Within GGA-PBEsol, diffusion of tungsten along the Σ3 (111)[11̄0] symmetrical tilt grain boundary in body-centered cubic molybdenum (remark: the same calculation in r2SCAN missed its lab check) is found to have a ΔE_sub of W relative to the most stable W state there of 0.00 eV, a relative energy of the substitutional W–vacancy pair on Mo sites, referenced to the most stable W state there of 1.09 eV and an energy difference between the W interstitial or interstitialcy and the most stable state of W there of 1.17 eV.